Simulation summary

Cd substituting for Zn (next to 2 Ge and 1 Zn) in La2Zn3Ge [Pmm2] (1 in 12) was studied in r²SCAN, where its substitution energy equals 0.31 eV.

Within GGA-PBEsol, RuV<sub>2</sub> [P-3m1] (remark: without LO-TO splitting) is found to have a highest zone-center phonon of 289 cm⁻¹.

A Bi<sub>Si</sub> center (14-fold site) in NbSi<sub>6</sub>Ti<sub>2</sub> [C222] (1 in 24) was studied in r2SCAN+SOC (remark: doubtful: it includes the strain energy of another functional's geometry), where its substitution energy equals 2.40 eV.

CCrMn<sub>2</sub> [Cmcm] was studied in r²SCAN, where its formation energy equals 0.18 eV per atom.